DFT results

Calculations on the (010) surface of IrSbP [P21/c] (12.3 Å film) with r2SCAN yield a surface energy of 1.40 J/m².
With vdW-DF-cx, we obtain for the (101) surface of Ti2Co2Cu [P4/mbm] (10.5 Å film) (remark: doubtful: it includes the strain energy of another functional's geometry) a surface energy of 2.61 J/m².
With r2SCAN+D4, we obtain for the Ba2AuCu(11-20) surface [R3m] (4.5 Å thick layer) a surface energy of 0.58 J/m².
Calculations on the Ba6PtS5(010) surface [C2/m] (13.4 Å thick layer) with PET-OMAD-S (machine-learned potential) yield a surface energy of 0.66 J/m².